Relaxed structures from a DFT study of interstitial O near the interface of Si4O5N2 on Si(001)

They can include metastable forms and reference structures, such as a clean host or a free molecule. Learned potentials proposed many of the starting structures, and made any amorphous part.

A periodic cell (H6N22O55Si154, charge -2), relaxed in r2SCAN:
237
Lattice="11.5491 0 0 0 11.5491 0 -0.5436 -0.5228 28.8671" pbc="T T T"
O 10.886 7.28 0.139
O 0.385 11.344 0.29
O 3.293 11.317 0.315
Si 10.289 11.406 0.488
Si 2.178 3.548 0.641
Si 9.281 3.832 0.559
O 5.126 6.013 0.583
Si 4.559 7.529 0.639
Si 4.937 11.241 0.61
Si 5.175 3.27 0.813
Si 9.447 7.443 0.984
Si 2.261 7.582 1.008
Si 1.835 11.345 1.113
Si 9.553 1.78 1.803
O 5.548 8.064 1.82
Si 5.454 5.224 2.028
Si 1.784 5.518 2.015
Si 9.546 9.57 1.954
Si 5.478 1.447 2.123
Si 1.828 1.821 2.226
Si 9.366 5.512 2.214
Si 5.528 9.655 2.273
Si 1.811 9.418 2.373
Si 7.576 1.713 3.259
Si 11.345 1.852 3.408
Si 7.379 5.594 3.409
Si 11.392 5.554 3.42
Si 7.609 9.645 3.384
Si 3.64 5.553 3.502
Si 11.333 9.45 3.51
Si 3.692 1.717 3.624
Si 3.686 9.562 3.731
Si 7.492 3.643 4.734
Si 7.494 7.601 4.701
Si 7.579 -0.073 4.816
Si 11.352 7.494 4.81
Si 11.36 11.442 4.783
Si 3.697 3.679 4.913
Si 11.373 3.698 4.856
Si 3.696 7.51 4.87
Si 3.641 11.442 5.048
Si 9.405 7.529 6.137
Si 9.474 -0.111 6.194
Si 1.744 3.68 6.237
Si 5.641 3.668 6.219
Si 9.412 3.696 6.166
Si 1.735 7.534 6.185
Si 5.638 7.553 6.185
Si 5.657 11.424 6.225
Si 1.668 11.433 6.254
Si 9.422 5.628 7.544
Si 1.714 9.474 7.539
Si 9.447 9.476 7.517
Si 1.73 1.779 7.617
Si 5.63 1.764 7.602
Si 9.457 1.786 7.576
Si 1.752 5.629 7.578
Si 5.65 5.625 7.556
Si 5.62 9.48 7.557
Si 3.685 1.756 8.934
Si 3.702 5.636 8.924
Si 11.363 5.636 8.927
Si 3.654 9.495 8.881
Si 7.541 9.488 8.921
Si 11.365 9.485 8.912
Si 7.543 1.761 8.956
Si 11.371 1.779 8.964
Si 7.538 5.634 8.952
Si -0.156 -0.16 10.325
Si 3.67 -0.168 10.299
Si 7.529 -0.16 10.336
Si -0.154 3.702 10.293
Si 3.695 3.683 10.275
Si 7.529 3.691 10.284
Si -0.155 7.589 10.283
Si 3.671 7.599 10.271
Si 7.532 7.582 10.294
Si 5.611 3.714 11.644
Si 9.459 3.669 11.61
Si 5.591 7.65 11.638
Si 9.475 7.61 11.631
Si 1.782 -0.178 11.714
Si 5.573 -0.162 11.689
Si 9.472 -0.149 11.691
Si 1.781 3.675 11.652
Si 1.762 7.546 11.679
Si 9.502 5.627 12.86
Si 5.483 5.701 12.903
Si 5.573 1.78 13.018
Si 9.472 1.787 13.041
Si 1.831 5.585 13.007
Si 1.779 1.765 13.069
Si 1.839 9.449 13.111
Si 5.615 9.517 13.144
Si 9.467 9.495 13.082
Si 7.515 5.803 14.028
Si -0.175 5.456 14.257
Si -0.163 1.719 14.438
Si 7.511 1.771 14.356
Si 3.692 5.895 14.431
Si -0.131 9.405 14.408
Si 3.703 1.862 14.462
Si 7.577 9.64 14.523
Si 3.732 9.48 14.592
Si 7.324 3.896 15.286
Si -0.069 7.363 15.574
Si 7.54 7.559 15.597
Si 3.611 3.897 15.694
Si -0.158 -0.239 15.794
Si 3.788 -0.048 15.828
Si -0.246 3.623 15.839
Si 7.667 0.042 16.019
Si 3.746 8.052 16.535
Si 9.067 3.854 16.744
Si 5.6 4.496 16.794
Si 9.511 7.076 16.778
Si 5.753 6.847 16.944
Si 1.773 0.182 16.998
H 1.66 1.679 17.019
Si 1.732 6.891 17.028
Si 1.733 4.384 17.071
Si 5.674 0.016 17.311
N 9.307 5.418 17.405
Si 9.698 -0.061 17.458
O 3.66 9.198 17.74
O 8.29 2.782 17.792
O 6.057 4.025 18.343
O 5.728 10.272 18.291
N 5.634 1.423 18.398
N 9.804 7.601 18.426
O 1.307 7.68 18.418
O 9.494 10.201 18.433
O 10.221 1.101 18.526
O 6.341 6.933 18.487
Si 6.876 2.646 18.616
O 1.988 3.689 18.552
Si 9.715 5.975 18.948
Si 4.359 9.723 19.238
Si 1.848 -0.123 19.319
Si 9.4 8.912 19.414
N 3.567 -0.201 19.49
O 11.122 5.371 19.48
Si 4.526 1.207 19.738
Si 1.792 8.292 19.836
N 1.033 1.442 19.932
Si 7.156 7.025 19.87
Si 10.861 1.301 20.022
Si 1.918 2.978 20.014
O 3.356 8.545 20.02
N 7.831 8.608 19.998
N 1.138 9.965 20.038
O 7.379 2.319 20.119
N 8.489 5.87 20.119
N 3.473 2.433 20.544
O 5.385 9.582 20.593
O 7.547 -0.353 20.752
Si 0.416 5.622 20.85
O 1.264 7.039 20.844
O 10.35 9.016 20.78
O 10.571 -0.008 20.921
O 10.133 2.487 20.881
H 6.163 6.79 20.92
Si 6.934 9.698 20.944
O 1.312 4.219 20.989
Si 7.031 1.123 21.189
Si -0.125 10.192 21.16
N 5.355 1.062 21.313
Si 8.974 5.58 21.725
Si 3.868 1.521 22.021
H 2.902 0.419 22.066
N 10.699 5.77 22.05
Si 9.216 2.622 22.234
O 8.56 4.099 22.237
O 7.985 1.574 22.427
O 7.212 9.227 22.518
O 8.071 6.634 22.575
O 0.503 10.362 22.67
Si 7.18 7.795 23.258
O 5.603 7.363 23.363
O 10.141 2.415 23.545
O 3.925 1.995 23.597
H 1.303 4.785 23.7
Si 10.923 6.12 23.71
O 10.765 7.713 24.055
Si 0.982 10.872 24.145
H 7.027 4.401 24.311
N 0.832 5.437 24.313
O 3.191 8.068 24.334
O 2.491 -0.096 24.378
O 9.627 5.507 24.489
O 0.039 0.538 24.638
Si 4.673 7.491 24.671
Si 3.562 1.023 24.879
Si 10.465 1.654 24.922
N 7.798 7.75 24.879
N 0.848 9.464 25.116
N 7.074 4.95 25.159
Si 8.347 6.092 25.291
Si 10.876 8.733 25.314
O 4.894 0.263 25.411
O 4.558 6.018 25.389
O 9.762 9.898 25.416
Si 2.165 8.486 25.537
O 9.191 0.912 25.602
N 5.346 8.613 25.797
O 10.98 2.772 25.964
Si 1.323 5.537 25.958
Si 7.029 8.825 25.997
N 7.25 10.548 26.007
O 3.017 1.948 26.099
Si 5.704 5.14 26.161
O 1.787 7.063 26.225
Si 8.88 11.001 26.227
O 2.451 4.46 26.4
Si 5.911 -0.088 26.637
O 2.929 9.366 26.65
O 10.853 7.902 26.7
N 5.076 3.662 26.786
N 8.83 6.159 26.925
Si 3.382 3.271 26.995
N -0.026 5.245 26.997
Si 4.43 9.093 27.153
O 6.47 1.289 27.294
Si -0.421 3.604 27.33
O 6.263 6.022 27.418
Si 10.423 6.5 27.4
O 7.418 8.379 27.522
O 9.209 10.989 27.823
Si 6.057 2.743 27.918
Si 7.594 6.799 27.931
N 5.079 10.53 27.864
O 0.695 2.825 28.194
O 4.36 7.882 28.207
O 9.86 3.582 28.3
O 7.407 3.436 28.477
H 1.187 7.304 28.525
N 3.17 2.965 28.713

A periodic cell (H6N22O55Si154, charge -2), relaxed in r2SCAN:
237
Lattice="11.5491 0 0 0 11.5491 0 -0.5436 -0.5228 28.8671" pbc="T T T"
O 10.918 7.283 0.169
O 0.414 11.338 0.261
O 3.306 11.317 0.3
Si 10.322 11.409 0.506
Si 9.297 3.823 0.568
O 5.149 6.014 0.584
Si 4.572 7.524 0.648
Si 4.946 11.248 0.629
Si 2.198 3.554 0.673
Si 5.193 3.272 0.839
Si 9.477 7.444 1.024
Si 2.278 7.578 1.02
Si 1.852 11.345 1.108
Si 9.57 1.775 1.804
O 5.579 8.075 1.802
Si 5.479 5.227 2.034
Si 1.796 5.517 2.026
Si 9.567 9.581 1.965
Si 5.494 1.443 2.131
Si 1.841 1.816 2.227
Si 9.388 5.499 2.222
Si 5.552 9.659 2.277
Si 1.828 9.421 2.374
Si 7.595 1.716 3.244
Si 11.361 1.846 3.405
Si 7.398 5.6 3.406
Si 11.408 5.555 3.426
Si 7.631 9.647 3.384
Si 3.658 5.554 3.5
Si 11.353 9.45 3.517
Si 3.704 1.717 3.621
Si 3.705 9.56 3.727
Si 7.502 3.643 4.723
Si 7.518 7.605 4.702
Si 7.603 -0.068 4.811
Si 11.365 7.493 4.818
Si 11.38 11.442 4.789
Si 3.707 3.679 4.908
Si 11.386 3.695 4.852
Si 3.707 7.51 4.871
Si 3.661 11.44 5.046
Si 9.421 7.529 6.14
Si 9.492 -0.113 6.193
Si 1.755 3.68 6.229
Si 5.657 3.673 6.202
Si 9.421 3.696 6.152
Si 1.749 7.532 6.188
Si 5.657 7.556 6.173
Si 5.678 11.425 6.214
Si 1.689 11.427 6.254
Si 5.667 5.622 7.528
Si 9.441 5.622 7.527
Si 1.731 9.469 7.535
Si 5.639 9.482 7.539
Si 9.46 9.475 7.504
Si 1.742 1.781 7.606
Si 5.644 1.771 7.58
Si 9.469 1.794 7.559
Si 1.76 5.622 7.569
Si 3.703 1.761 8.911
Si 7.553 1.764 8.934
Si 11.378 1.782 8.949
Si 3.727 5.627 8.895
Si 7.55 5.632 8.932
Si 11.37 5.625 8.918
Si 3.676 9.495 8.868
Si 7.557 9.492 8.905
Si 11.374 9.485 8.9
Si 3.71 7.581 10.231
Si -0.159 -0.154 10.305
Si 3.692 -0.157 10.272
Si 7.541 -0.156 10.313
Si -0.156 3.697 10.296
Si 3.707 3.685 10.256
Si 7.537 3.689 10.265
Si -0.153 7.582 10.264
Si 7.557 7.581 10.271
Si 1.792 3.663 11.627
Si 5.62 3.701 11.621
Si 9.446 3.655 11.613
Si 1.8 7.524 11.595
Si 9.483 7.613 11.62
Si 5.619 7.664 11.606
Si 1.792 -0.159 11.659
Si 5.591 -0.147 11.661
Si 9.472 -0.144 11.675
Si 9.49 5.625 12.844
Si 5.555 5.704 12.852
Si 5.582 1.777 13.011
Si 1.766 5.591 12.963
Si 1.91 9.429 12.97
Si 1.777 1.764 13.051
Si 9.447 1.77 13.05
Si 5.665 9.536 13.109
Si 9.486 9.506 13.066
Si 7.527 5.798 14.06
Si -0.023 9.363 14.248
Si -0.21 5.457 14.264
Si 3.706 5.683 14.316
Si -0.169 1.727 14.415
Si 3.704 1.831 14.437
Si 7.489 1.765 14.399
Si 3.749 9.46 14.512
Si 7.593 9.655 14.535
Si 7.326 3.892 15.318
Si -0.123 7.398 15.529
Si 7.517 7.578 15.606
Si 0.058 11.24 15.603
Si 3.787 -0.093 15.797
Si -0.266 3.625 15.84
Si 3.619 3.819 15.758
Si 3.732 7.488 15.878
Si 7.568 0.031 16.08
O 10.449 10.822 16.696
Si 9.067 3.909 16.773
Si 5.616 4.467 16.829
Si 9.473 7.168 16.792
Si 1.678 6.886 16.919
Si 1.824 0.211 16.992
H 1.792 1.707 17.037
Si 1.696 4.393 17.05
Si 5.77 6.811 16.962
Si 5.561 -0.022 17.334
N 9.29 5.495 17.417
Si 9.388 -0.07 17.706
O 8.302 2.834 17.845
O 1.337 7.833 18.237
O 5.354 10.148 18.279
O 6.021 3.978 18.395
N 5.617 1.372 18.453
O 6.252 6.997 18.535
N 9.693 7.714 18.464
O 10.151 1.09 18.608
Si 6.885 2.624 18.637
O 1.957 3.738 18.553
O 9.058 10.332 18.785
Si 9.664 6.062 18.957
Si 1.797 -0.039 19.336
O 11.101 5.502 19.465
N 3.51 -0.08 19.645
O 3.363 8.696 19.573
Si 9.243 8.934 19.554
Si 4.38 9.964 19.588
Si 1.756 8.391 19.681
Si 4.497 1.345 19.804
N 0.995 1.505 19.936
Si 7.055 6.987 19.942
Si 1.878 3.058 20.02
N 1.115 10.006 20.034
Si 10.823 1.33 20.079
O 7.39 2.276 20.133
N 8.455 5.9 20.136
N 7.694 8.574 20.195
N 3.434 2.547 20.584
O 1.317 7.131 20.703
Si 0.411 5.726 20.823
O 10.306 9.041 20.84
O 7.476 -0.337 20.929
O 10.112 2.519 20.933
O 5.314 9.706 20.888
O 10.588 0.022 20.994
O 1.281 4.312 20.973
H 6.053 6.637 20.95
Si 6.912 9.716 21.177
Si -0.139 10.199 21.203
Si 6.997 1.175 21.28
N 5.315 1.186 21.365
Si 8.987 5.642 21.743
N 10.719 5.866 22.043
H 2.829 0.558 22.104
Si 3.823 1.634 22.084
Si 9.21 2.678 22.294
O 8.582 4.163 22.261
O 7.949 1.665 22.495
O 8.078 6.702 22.569
O 7.213 9.276 22.721
O 0.554 10.345 22.676
O 5.619 7.357 23.393
Si 7.196 7.788 23.363
O 10.142 2.451 23.585
O 3.91 2.057 23.66
H 1.22 4.705 23.742
Si 10.939 6.153 23.73
O 10.786 7.739 24.078
Si 1.003 10.878 24.166
N 0.845 5.453 24.311
O 3.214 8.072 24.343
O 2.509 -0.078 24.382
H 7.066 4.361 24.359
O 9.63 5.526 24.476
O 0.042 0.547 24.606
Si 4.689 7.488 24.711
Si 3.572 1.037 24.927
Si 10.481 1.662 24.95
N 7.82 7.726 24.951
N 0.866 9.476 25.133
N 7.095 4.941 25.186
Si 8.371 6.069 25.348
O 4.915 0.272 25.412
O 4.58 6.013 25.411
Si 10.893 8.747 25.351
O 9.778 9.909 25.429
Si 2.184 8.492 25.549
O 9.207 0.914 25.614
N 5.365 8.614 25.821
O 11.024 2.771 25.978
Si 1.339 5.535 25.969
N 7.265 10.543 26.027
O 3.02 1.937 26.149
Si 7.045 8.822 26.053
Si 5.723 5.131 26.193
O 1.796 7.065 26.215
Si 8.893 11.006 26.254
O 2.467 4.453 26.386
O 2.948 9.379 26.648
Si 5.925 -0.086 26.655
O 10.87 7.904 26.723
N 5.089 3.658 26.8
Si 3.394 3.277 27.029
N -0.005 5.245 27.007
N 8.863 6.145 26.965
Si 4.44 9.099 27.177
O 6.489 1.292 27.293
Si -0.393 3.602 27.356
O 6.294 6.029 27.43
Si 10.455 6.5 27.439
O 7.439 8.375 27.569
O 9.227 10.992 27.838
Si 6.072 2.739 27.943
N 5.091 10.533 27.873
Si 7.624 6.791 27.977
O 0.732 2.834 28.204
O 4.354 7.869 28.199
O 9.873 3.566 28.295
O 7.43 3.439 28.466
H 1.216 7.303 28.53
N 3.189 2.981 28.734

A periodic cell (H6N22O55Si154), relaxed in r2SCAN:
237
Lattice="11.5491 0 0 0 11.5491 0 -0.5436 -0.5228 28.8671" pbc="T T T"
O 10.916 7.298 0.168
O 0.392 11.344 0.289
O 3.302 11.321 0.316
Si 10.298 11.421 0.487
Si 2.196 3.556 0.649
Si 9.3 3.845 0.571
O 5.15 6.021 0.588
Si 4.57 7.531 0.648
Si 4.944 11.249 0.621
Si 5.201 3.282 0.827
Si 9.468 7.447 1.005
Si 2.268 7.584 1.005
Si 1.842 11.347 1.109
Si 9.555 1.786 1.805
O 5.546 8.068 1.838
Si 5.468 5.235 2.036
Si 1.783 5.523 2.012
Si 9.543 9.582 1.952
Si 5.48 1.452 2.131
Si 1.827 1.822 2.22
Si 9.37 5.516 2.229
Si 5.525 9.66 2.285
Si 1.809 9.418 2.368
Si 7.576 1.715 3.258
Si 11.345 1.853 3.405
Si 7.381 5.603 3.416
Si 11.396 5.555 3.423
Si 7.607 9.649 3.385
Si 3.636 5.555 3.496
Si 11.329 9.453 3.504
Si 3.683 1.716 3.619
Si 3.676 9.56 3.733
Si 7.482 3.644 4.728
Si 7.485 7.607 4.702
Si 7.57 -0.07 4.815
Si 11.342 7.496 4.805
Si 11.35 11.443 4.777
Si 3.677 3.677 4.899
Si 11.364 3.697 4.852
Si 3.682 7.506 4.866
Si 3.624 11.442 5.043
Si 9.395 7.527 6.131
Si 9.464 -0.112 6.188
Si 1.73 3.675 6.229
Si 5.618 3.661 6.197
Si 9.4 3.694 6.156
Si 1.72 7.528 6.182
Si 5.622 7.548 6.177
Si 1.652 11.429 6.25
Si 5.639 11.42 6.212
Si 5.617 5.609 7.533
Si 9.402 5.622 7.534
Si 1.691 9.469 7.532
Si 5.594 9.476 7.542
Si 9.427 9.473 7.505
Si 1.705 1.775 7.608
Si 5.6 1.763 7.581
Si 9.437 1.788 7.566
Si 1.725 5.62 7.57
Si 3.659 1.749 8.918
Si 7.51 1.756 8.928
Si 3.675 5.625 8.911
Si 7.501 5.606 8.92
Si 11.338 5.62 8.923
Si 3.629 9.49 8.869
Si 7.513 9.482 8.897
Si 11.338 9.478 8.9
Si 11.346 1.775 8.956
Si 7.472 7.554 10.237
Si 3.637 -0.171 10.282
Si 7.489 -0.16 10.3
Si 11.352 -0.167 10.307
Si -0.186 3.687 10.3
Si 3.666 3.672 10.26
Si 7.511 3.673 10.268
Si 3.63 7.589 10.252
Si 11.351 7.577 10.266
Si 9.424 3.62 11.622
Si 1.76 3.651 11.648
Si 5.588 3.693 11.617
Si 9.396 7.547 11.561
Si 5.55 7.661 11.61
Si 1.741 -0.175 11.686
Si 5.541 -0.157 11.662
Si 9.418 -0.164 11.656
Si 1.723 7.56 11.661
Si 9.461 5.594 12.839
Si 5.522 5.697 12.848
Si 5.562 1.774 13.004
Si 1.74 5.585 12.97
Si 9.311 9.434 12.959
Si 1.742 1.741 13.075
Si 9.44 1.731 13.065
Si 1.746 9.47 13.09
Si 5.555 9.53 13.12
Si 7.5 5.772 14.046
Si 11.229 9.319 14.237
Si -0.231 5.416 14.253
Si 3.684 5.693 14.316
Si 7.471 1.734 14.384
Si 3.69 1.848 14.435
Si -0.183 1.651 14.469
Si 7.508 9.623 14.507
Si 3.661 9.495 14.565
Si 7.331 3.863 15.304
Si -0.152 7.355 15.509
Si 7.514 7.55 15.59
Si 11.167 11.129 15.694
Si 3.869 -0.03 15.83
Si -0.266 3.587 15.834
Si 3.614 3.832 15.759
Si 3.722 7.491 15.888
Si 7.633 0.001 16.059
O 0.989 10.62 16.464
Si 9.081 3.863 16.759
Si 5.631 4.452 16.822
Si 9.476 7.088 16.772
H 1.446 1.559 16.868
Si 1.667 6.9 16.93
Si 5.775 6.808 16.963
Si 1.694 4.373 17.073
Si 1.975 0.185 17.15
Si 5.651 -0.026 17.35
N 9.299 5.434 17.419
Si 9.662 -0.039 17.473
O 8.334 2.763 17.805
O 5.389 10.134 18.246
O 1.377 7.841 18.251
O 6.067 3.963 18.368
N 9.772 7.65 18.407
O 10.326 1.101 18.502
N 5.693 1.353 18.476
O 1.995 3.682 18.548
O 6.297 6.991 18.516
O 9.427 10.26 18.485
Si 6.936 2.615 18.64
Si 9.719 6.022 18.948
Si 9.391 8.946 19.425
Si 1.923 -0.018 19.455
O 11.158 5.473 19.462
O 3.437 8.686 19.566
Si 4.466 9.946 19.598
N 3.63 -0.094 19.73
Si 1.828 8.393 19.696
Si 4.596 1.338 19.85
Si 7.15 7.061 19.897
Si 10.905 1.329 20.027
N 1.085 1.508 20.011
N 7.816 8.661 20.042
O 7.442 2.332 20.142
Si 1.957 3.059 20.052
N 8.505 5.928 20.127
N 1.219 10.014 20.076
N 3.524 2.552 20.598
O 1.377 7.129 20.7
O 7.57 -0.298 20.832
Si 0.467 5.728 20.824
O 10.397 9.036 20.752
O 10.617 0.005 20.902
O 10.173 2.513 20.87
H 6.157 6.817 20.943
O 5.442 9.679 20.856
O 1.36 4.329 20.974
Si 7.045 9.742 21.102
Si -0.088 10.208 21.184
Si 7.089 1.196 21.272
N 5.413 1.204 21.408
Si 9.034 5.65 21.733
N 10.767 5.88 22.034
H 2.929 0.568 22.127
Si 3.912 1.652 22.116
O 8.658 4.157 22.225
Si 9.303 2.68 22.256
O 8.062 1.648 22.478
O 8.113 6.691 22.566
O 7.358 9.275 22.634
O 0.54 10.395 22.68
Si 7.25 7.815 23.332
O 5.66 7.436 23.369
O 10.243 2.458 23.543
O 3.963 2.083 23.688
H 1.262 4.726 23.744
Si 10.972 6.166 23.725
O 10.81 7.751 24.075
Si 1.02 10.902 24.173
H 7.09 4.373 24.342
N 0.872 5.465 24.314
O 3.24 8.093 24.335
O 2.53 -0.057 24.374
O 9.66 5.536 24.465
O 0.077 0.565 24.66
Si 4.721 7.515 24.687
Si 3.59 1.05 24.934
Si 10.502 1.683 24.937
N 7.849 7.745 24.934
N 0.89 9.49 25.127
N 7.121 4.948 25.172
Si 8.396 6.082 25.326
Si 10.915 8.763 25.346
O 4.923 0.276 25.429
O 4.612 6.027 25.367
O 9.8 9.926 25.426
Si 2.209 8.507 25.541
O 9.208 0.933 25.567
N 5.389 8.619 25.825
O 10.982 2.804 25.983
Si 1.358 5.555 25.97
Si 7.07 8.833 26.041
N 7.28 10.556 26.022
O 3.031 1.948 26.158
Si 5.741 5.144 26.165
O 1.82 7.084 26.217
Si 8.907 11.031 26.226
O 2.486 4.475 26.397
Si 5.941 -0.079 26.659
O 10.885 7.924 26.724
O 2.97 9.386 26.651
N 5.103 3.673 26.795
Si 3.408 3.292 27.022
N 0.014 5.266 27.015
N 8.879 6.154 26.951
Si 4.462 9.102 27.173
O 6.499 1.299 27.308
Si -0.391 3.627 27.354
O 6.299 6.037 27.415
Si 10.466 6.52 27.431
O 7.463 8.384 27.56
O 9.233 11.04 27.819
Si 6.086 2.755 27.928
N 5.108 10.538 27.884
Si 7.631 6.795 27.95
O 0.735 2.832 28.185
O 4.376 7.887 28.218
O 9.908 3.611 28.347
O 7.443 3.451 28.465
H 1.209 7.311 28.517
N 3.195 2.992 28.736

A periodic cell (H6N22O55Si154, charge +1, net moment 1 μB), relaxed in r2SCAN:
237
Lattice="11.5491 0 0 0 11.5491 0 -0.5436 -0.5228 28.8671" pbc="T T T"
O 10.918 7.284 0.168
O 0.4 11.348 0.31
O 3.308 11.326 0.342
Si 10.304 11.413 0.496
Si 9.296 3.835 0.558
O 5.148 6.017 0.597
Si 4.953 11.254 0.617
Si 2.191 3.552 0.655
Si 4.578 7.531 0.652
Si 5.188 3.272 0.82
Si 9.473 7.442 1.002
Si 2.278 7.583 1.01
Si 1.848 11.35 1.124
Si 9.567 1.785 1.81
O 5.565 8.07 1.836
Si 5.476 5.227 2.035
Si 1.799 5.524 2.029
Si 9.557 9.575 1.962
Si 5.496 1.454 2.14
Si 1.839 1.827 2.246
Si 9.389 5.509 2.224
Si 5.544 9.658 2.288
Si 1.822 9.412 2.382
Si 7.597 1.715 3.258
Si 11.355 1.857 3.412
Si 7.401 5.596 3.408
Si 11.409 5.554 3.424
Si 7.626 9.652 3.389
Si 3.656 5.551 3.503
Si 11.342 9.459 3.512
Si 3.706 1.718 3.628
Si 3.692 9.562 3.737
Si 7.514 3.645 4.724
Si 7.513 7.606 4.694
Si 7.597 -0.068 4.818
Si 11.369 7.497 4.809
Si 11.373 11.447 4.789
Si 3.71 3.682 4.916
Si 11.389 3.703 4.861
Si 3.711 7.506 4.872
Si 3.655 11.44 5.056
Si 9.419 7.535 6.127
Si 9.487 -0.103 6.194
Si 1.758 3.682 6.232
Si 5.666 3.666 6.198
Si 9.427 3.7 6.157
Si 1.748 7.536 6.18
Si 5.658 7.556 6.171
Si 5.675 11.428 6.218
Si 1.678 -0.11 6.255
Si 5.675 5.62 7.525
Si 9.438 5.63 7.528
Si 1.729 9.475 7.533
Si 5.638 9.481 7.541
Si 9.461 9.479 7.504
Si 1.741 1.786 7.612
Si 5.646 1.772 7.585
Si 9.471 1.798 7.568
Si 1.762 5.629 7.57
Si 3.703 1.765 8.91
Si 7.554 1.767 8.937
Si 3.734 5.627 8.881
Si 7.553 5.637 8.932
Si 11.369 5.636 8.915
Si 3.675 9.5 8.859
Si 7.555 9.495 8.902
Si 11.372 9.49 8.896
Si 11.379 1.787 8.954
Si 3.706 3.692 10.248
Si 3.712 7.58 10.21
Si -0.152 -0.154 10.301
Si 3.694 -0.154 10.263
Si 7.545 -0.151 10.308
Si -0.16 3.705 10.289
Si 7.537 3.696 10.262
Si -0.152 7.588 10.259
Si 7.556 7.585 10.266
Si 1.793 3.673 11.622
Si 5.618 3.706 11.621
Si 9.446 3.661 11.611
Si 1.805 7.526 11.588
Si 9.481 7.62 11.622
Si 5.613 7.671 11.6
Si 1.798 -0.16 11.656
Si 5.592 -0.144 11.656
Si 9.475 -0.143 11.669
Si 9.488 5.631 12.84
Si 5.548 5.713 12.845
Si 1.778 1.769 13.034
Si 5.588 1.781 13.007
Si 9.451 1.774 13.042
Si 1.764 5.596 12.958
Si 1.915 9.427 12.966
Si 5.664 9.54 13.101
Si 9.488 9.513 13.066
Si 7.524 5.807 14.051
Si -0.019 9.364 14.24
Si -0.213 5.459 14.259
Si 3.702 5.689 14.309
Si -0.162 1.729 14.402
Si 3.699 1.832 14.426
Si 7.494 1.764 14.394
Si 3.754 9.466 14.506
Si 7.589 9.665 14.53
Si 7.33 3.895 15.3
Si -0.123 7.4 15.521
Si 7.523 7.587 15.595
Si 0.062 11.243 15.597
Si 3.618 3.822 15.745
Si 3.774 -0.088 15.793
Si -0.267 3.622 15.83
Si 3.736 7.492 15.871
Si 7.563 0.036 16.082
O 10.423 10.831 16.651
Si 9.065 3.912 16.771
Si 5.619 4.467 16.818
Si 9.476 7.167 16.797
Si 1.678 6.894 16.922
Si 1.816 0.213 16.998
H 1.795 1.711 16.998
Si 5.775 6.822 16.961
Si 1.699 4.386 17.056
Si 5.551 -0.017 17.335
N 9.293 5.495 17.404
Si 9.394 -0.067 17.703
O 8.294 2.827 17.813
O 1.335 7.838 18.225
O 5.343 10.144 18.251
N 5.611 1.378 18.435
O 6.026 3.98 18.37
O 1.962 3.727 18.541
O 6.261 6.993 18.52
N 9.692 7.713 18.453
O 10.16 1.093 18.589
Si 6.884 2.621 18.63
O 9.061 10.324 18.76
Si 9.664 6.061 18.957
Si 1.797 -0.037 19.349
O 11.105 5.503 19.449
O 3.362 8.695 19.546
N 3.513 -0.079 19.624
Si 9.242 8.935 19.55
Si 4.379 9.963 19.576
Si 1.757 8.392 19.679
Si 4.496 1.348 19.802
N 0.995 1.504 19.926
Si 7.055 6.988 19.942
Si 1.88 3.057 20.022
N 1.116 10.008 20.029
Si 10.822 1.331 20.073
O 7.395 2.272 20.116
N 8.453 5.899 20.128
N 7.692 8.575 20.182
N 3.435 2.547 20.578
O 1.316 7.132 20.688
Si 0.41 5.727 20.816
O 10.307 9.039 20.826
O 7.478 -0.337 20.909
O 10.111 2.521 20.919
H 6.04 6.638 20.937
O 5.315 9.707 20.869
O 10.584 0.018 20.977
O 1.28 4.313 20.958
Si 6.912 9.719 21.169
Si -0.141 10.198 21.201
Si 7.003 1.173 21.272
N 5.32 1.189 21.353
Si 8.985 5.642 21.741
N 10.718 5.869 22.034
H 2.838 0.557 22.096
Si 3.83 1.635 22.084
Si 9.213 2.68 22.286
O 8.581 4.163 22.253
O 7.954 1.663 22.484
O 8.074 6.704 22.56
O 7.212 9.278 22.711
O 0.549 10.347 22.673
O 5.617 7.362 23.392
Si 7.194 7.791 23.355
O 10.147 2.454 23.576
O 3.917 2.055 23.66
H 1.232 4.716 23.737
Si 10.94 6.155 23.723
O 10.784 7.739 24.078
Si 1.001 10.879 24.163
N 0.844 5.455 24.309
O 3.211 8.082 24.35
O 2.51 -0.081 24.38
H 7.057 4.365 24.356
O 9.63 5.525 24.471
O 0.042 0.547 24.608
Si 4.684 7.493 24.706
Si 3.569 1.034 24.92
Si 10.481 1.663 24.939
N 7.818 7.727 24.948
N 0.864 9.48 25.137
N 7.093 4.939 25.186
Si 8.371 6.069 25.336
Si 10.893 8.749 25.347
O 4.912 0.275 25.42
O 4.573 6.02 25.415
O 9.775 9.909 25.433
O 9.205 0.921 25.612
Si 2.18 8.495 25.553
N 5.365 8.615 25.825
O 11.018 2.771 25.977
Si 1.337 5.54 25.962
Si 7.047 8.823 26.048
N 7.265 10.546 26.034
O 3.019 1.932 26.152
Si 5.719 5.138 26.184
O 1.795 7.068 26.225
Si 8.893 11.012 26.241
O 2.46 4.455 26.398
Si 5.928 -0.081 26.649
O 10.866 7.91 26.727
O 2.941 9.372 26.67
N 5.084 3.662 26.802
Si 3.391 3.276 27.012
N -0.005 5.247 27.012
N 8.86 6.142 26.961
Si 4.441 9.101 27.172
O 6.492 1.292 27.306
Si -0.401 3.607 27.342
O 6.284 6.023 27.438
Si 10.451 6.503 27.428
O 7.437 8.377 27.57
O 9.227 11.005 27.837
Si 6.071 2.744 27.925
N 5.09 10.541 27.879
Si 7.616 6.79 27.958
O 0.705 2.826 28.218
O 4.374 7.894 28.23
O 9.87 3.575 28.3
O 7.413 3.444 28.497
H 1.208 7.309 28.526
N 3.181 2.979 28.736
